At the DFT (PBEsol) level, Cu4Sr4Si3Ge5 [Cm] shows a DOS within ~0.4 eV of EF of 0.343 states/eV per atom and a mixing enthalpy with respect to Cmcm SrCuSi2 and Cmcm SrCuGe2 of 4.812 meV per atom.

At the DFT-LDA level, a Nb_Al center in τ-manganese aluminum [P4/mmm] (doped with 25% niobium) shows a DOS within ~0.4 eV of EF of 0.922 states/eV per atom, a spin polarisation in the vicinity of the Fermi level of -55.80 %, a total spin magnetic moment of the cell of 5.648 μ_B and a largest atomic spin magnetic moment of 1.453 μ_B.

According to DFT (r2SCAN), a Ga_Al center in AlZr3C2 MAX phase (on 1 of 6 sublattice sites) has a DOS within ~0.4 eV of EF of 0.272 states/eV per atom.

At the vdW-DF3-opt1 level, a neutral Sc-on-Zn antisite (site 1 of 2) in Sc4Zn3Al [R-3m] (32-atom cell) shows a DOS within ~0.4 eV of EF of 0.962 states/eV per atom.

At the hybrid DFT (HSE06) level, a N_i^{0} center in Al6CoRu5 [P4/mmm] (24 atoms per supercell) shows a DOS within ~0.4 eV of EF of 0.359 states/eV per atom.

At the SG4 level, a Sb_Bi center in BiCuPd6 [P4/mmm] (on 1 of 4 sublattice sites) shows a DOS within ~0.4 eV of EF of 0.928 states/eV per atom.

According to hybrid DFT (HSE06), Mn substituting for Ti (site 2 of 3) in Ti3TaGa2N2 [P3m1] (1 in 12) has a DOS within ~0.4 eV of EF of 0.314 states/eV per atom, a spin polarisation in the vicinity of the Fermi level of -8.70 %, a total spin magnetic moment of the cell of 2.997 μ_B and a largest atomic spin magnetic moment of 3.916 μ_B.

According to r2SCAN+rVV10, Ge2C [I41/amd] has a DOS within ~0.4 eV of EF of 0.122 states/eV per atom.

According to WC, an Ag_Au center in InAuNi2 [P4/mmm] (on 1 of 8 sublattice sites) (remark: doubtful: the average over energy may be far from the value at the Fermi level itself, and can even change the other way) has a DOS within ~0.4 eV of EF of 0.587 states/eV per atom.

At the DFT (PBEsol) level, a neutral I vacancy in PrBi2O4I [P4/mmm] (32-atom cell) (remark: doubtful) shows a DOS within ~0.4 eV of EF of 0.811 states/eV per atom.

According to HSE12s, SnPt2Sc [P63/mmc] has a DOS within ~0.4 eV of EF of 0.320 states/eV per atom.

At the DFT (r2SCAN) level, a Lu_Pt center in sudovikovite (platinum diselenide) (on 1 of 9 sublattice sites) shows a DOS within ~0.4 eV of EF of 0.215 states/eV per atom.